First-principles data

We ran DFT (r2SCAN) on orthorhombic Na₇H₅O [Cmcm] and found that its average Bader volume of Na is 9.8 Å^3, its average Bader volume of O is 23.8 Å^3 and its average Bader volume of H is 17.8 Å^3.
When tetragonal CsAlSi [P4/nmm] is calculated with r2SCAN+rVV10, the orbital-resolved DOS at E_F for Al 3p (eV⁻¹ per Al atom) is 0.052 and the orbital-resolved DOS at E_F for Si 3p (eV⁻¹ per Si atom) is 0.35.
When monoclinic La₁₁Mn₄Ge₆ [C2/m] is calculated with DFT (r2SCAN), the enthalpy of formation is -0.62 eV atom⁻¹.
We ran DFT (r2SCAN) on tetragonal Ca₂IrZnN [P4/mmm] and found that its energy width ΔE of the hyperbolic window is 0.00 eV and its ⟨ε_2^inter⟩ (800–2500 nm) is 34.
When monoclinic SmMo₂O₇F [P2/c] is calculated with hybrid DFT (HSE06) (remark: 4f levels left out), the theoretical band-gap energy is 4.64 eV.
When V6O7F5 [C2] is calculated with r2SCAN+U, the magnetization M is 0.61 Bohr magnetons per atom.
When monoclinic MnZrS₄ [P2/m] is calculated with r2SCAN+rVV10, the energy above hull (E_hull) is 106 meV per atom, the cohesive energy is 4.85 eV atom⁻¹ and the D_calc is 3.72 g cm⁻³.
We ran r2SCAN+rVV10 on Sr2CaAg3Bi4 [P-4m2] and found that its abs. cross section per particle volume (small sphere in water, 400–700 nm) is 13 μm²/μm³ and its abs. cross section per particle volume (small sphere in water, 700–1350 nm) is 9.1 μm²/μm³.